{"compound": "Li2In2GeS6", "space_group": "Cc", "system": "(11-1) facet", "method": "r2SCAN+rVV10", "remark": "may be polar", "specific surface energy [J m⁻²]": 0.53}
{"compound": "ErNi3Al9", "space_group": "R32", "system": "(01-15) surface, no spin", "method": "r²SCAN", "specific surface energy [J m⁻²]": 1.83}
{"compound": "CuSb3 (copper antimonide)", "space_group": "R-3m", "system": "(01-12) facet", "method": "r2SCAN+rVV10", "specific surface energy [J m⁻²]": 0.54}
{"compound": "SrRhP (strontium rhodium phosphide)", "space_group": "P213", "system": "(210) facet", "method": "r²SCAN", "specific surface energy [J m⁻²]": 1.11}
{"compound": "ordered ZrSe1.5S0.5", "space_group": "Pm", "system": "(102) facet", "method": "r2SCAN+rVV10", "specific surface energy [J m⁻²]": 0.41}
{"compound": "YScO2(O2)", "space_group": "Cm", "system": "(010) facet", "method": "r²SCAN", "specific surface energy [J m⁻²]": 1.37}
{"compound": "La2Ni2Te (lanthanum nickel telluride)", "space_group": "P-6m2", "system": "(0001) facet, spin-paired calculation", "method": "r2SCAN+rVV10", "specific surface energy [J m⁻²]": 1.00}
{"compound": "BaLaMgRuO6", "space_group": "I-4", "system": "(211) facet", "method": "r²SCAN", "remark": "may be polar", "specific surface energy [J m⁻²]": 1.40}